Simulation summary

DFT-PBEsol predicts that neutral C in an interstitial position in Sc₂HfN₃ (P3̄m1) (24-atom cell) has a density of states N(E) averaged over approximately E_F ± 0.4 eV of 0.207 states/eV per atom.
rev-vdW-DF2 gives neutral antisite Pt on the Mg sublattice in MgTiPtPd (F4̄3m) (32-atom cell) a density of states N(E) averaged over approximately E_F ± 0.4 eV of 0.797 states/eV per atom.
DFT-PBEsol predicts that Co substituting for Ir in LaIrSiP (P4/nmm) (1 in 8) has a density of states N(E) averaged over approximately E_F ± 0.4 eV of 0.384 states/eV per atom.
DFT (LDA) predicts that Ag2CdAlTe4 (C2) has a density of states N(E) averaged over approximately E_F ± 0.4 eV of 0.521 states/eV per atom.